Simulation summary

[r2SCAN] an O vacancy with 2 N in place of 2 O beside it near the interface of amorphous SiO2 on amorphous InGaZnO4, 2.2 Å into the amorphous InGaZnO4 from interface 1 (remark: one site in one model; a lower structure may be missing; not checked against measurements): energy of the passivating reaction with atom exchange against N2 and O2 molecules (negative when exothermic), Fermi level mid-gap in amorphous InGaZnO4 = 8.82 eV